DFT results

r2SCAN+rVV10 predicts that the reaction Ru(EtCp)* + H2 → RuH(EtCp)* + H* (with that H on an atom that held the fragment) on TiN(111), with a full layer of O in the places of the next N, and H on one O in three, carrying the product of O-H* + Ru(EtCp)(NC4H4) → O-Ru(EtCp)* + pyrrole (0.93 nm² supercell) (remark: not checked against measurements; the precursor's own reaction is doubtful) has an E_a from the adsorbed state of 0.64 eV, a TS energy relative to separated reactants of 0.53 eV and a reaction energy to the adsorbed products, relative to the separated reactants of 0.38 eV.
rev-vdW-DF2//r2SCAN+rVV10 predicts that the reaction Si-H* + Ge2H6 → Si-GeH2(GeH3)* + H2 on (110)-oriented silicon terminated with one hydrogen per topmost surface atom (1.25 nm² supercell) (remark: r2SCAN+rVV10 missed its lab check on barriers; a lower path may exist) has an E_a from the adsorbed state of 2.44 eV and a TS energy relative to separated reactants of 2.19 eV.